Calculated properties

- zinc oxide, Zn_i–N_O pair: DFT-HSE06 association energy (E_F at midgap, energy cost of separating the pair) 1.48 eV, association energy (E_F at the CBM, energy cost of separating the pair) 1.61 eV, association energy (neutral pair from neutral constituents, energy cost of separating the pair) 2.75 eV
- gallium phosphide, Te_P–O_P pair: DFT-HSE06 (remark: the host may rearrange around O_P–Te_P(0)) association energy (E_F at midgap, energy cost of separating the pair) 0.41 eV, association energy (E_F at the CBM, energy cost of separating the pair) 1.03 eV, association energy (neutral pair from neutral constituents, energy cost of separating the pair) 1.79 eV
- monoclinic HfO2 (P21/c), Ca on Hf's site next to Ti on Hf's site: DFT-r2SCAN (remark: the host may rearrange around Ca_Hf–Ti_Hf(0); the host may rearrange around Ca_Hf(0)) association energy ((Ca_Hf-Ti_Hf)^{0} from Ca_Hf^{0} + Ti_Hf^{0}, energy cost of separating the pair) 0.42 eV
- gallium arsenide, Se_As–S_As pair: DFT-r2SCAN association energy ((S_As-Se_As)^{2+} from S_As^{+} + Se_As^{+}, energy cost of separating the pair) -0.27 eV